{"compound": "MoCs2O2S2", "space_group": "No. 14", "method": "r2SCAN+rVV10 shifted to the HSE06 gap", "refractive index at long wavelengths": 2.00, "electronic permittivity": 4.01, "refractive index at 589 nm": 2.10, "birefringence at long wavelengths": 0.203, "birefringence at 589 nm": 0.298, "Abbe number": 12}
{"compound": "C15H15N5O4", "space_group": "No. 2", "method": "r2SCAN+rVV10 shifted to the HSE06 gap", "refractive index at long wavelengths": 2.08, "electronic permittivity": 4.33, "refractive index at 589 nm": 3.53, "birefringence at long wavelengths": 0.854, "birefringence at 589 nm": 3.481, "onset of direct absorption at 1 per μm [eV]": 2.12}
{"compound": "cesium iridium silver hydride (Cs2IrAgH6)", "space_group": "No. 164", "method": "r2SCAN shifted to the HSE06 gap", "refractive index at long wavelengths": 1.88, "electronic permittivity": 3.54, "refractive index at 589 nm": 1.93, "birefringence at long wavelengths": 0.135, "birefringence at 589 nm": 0.162, "Abbe number": 24}
{"compound": "lithium beryllium aluminum telluride (LiBe2AlTe4)", "space_group": "No. 121", "method": "r2SCAN+rVV10 shifted to the HSE06 gap", "refractive index at long wavelengths": 2.54, "electronic permittivity": 6.47, "refractive index at 589 nm": 2.71, "birefringence at long wavelengths": 0.021, "birefringence at 589 nm": 0.026, "Abbe number": 13}